First-principles data

| Crystal | Space group | Functional | Remark | net magnetic moment μ [μB per atom] |
|---|---|---|---|---|
| Re3AgBa6Li2N12 | P21/m, No. 11 | r2SCAN | - | 0.0 |
| Gd2Y2O4TeF2 | I4/mmm | HSE06 | - | 0.0 |
| In2MgSiP4 | I-4, No. 82 | r²SCAN+rVV10 | - | 0.0 |
| Ca4PtO6 | R-3c | r2SCAN | - | 0.0 |
| ordered Mg0.75Hg0.25S2 | R-3, No. 148 | r²SCAN+rVV10 | - | 0.0 |
| PdHgTe | Pnma, No. 62 | r2SCAN | - | 0.0 |
| calcium | I4/mmm, No. 139 | r2SCAN | - | 0.0 |
| BiMgLa2 | Fm-3m, No. 225 | r2SCAN | the magnetic order is undecided | 0.0 |